## Y₂InGaO₆ (No. 187), +2.4% shear strain between [11-20] and [0001]
PBE0@PBE results
theoretical band gap: 4.42 eV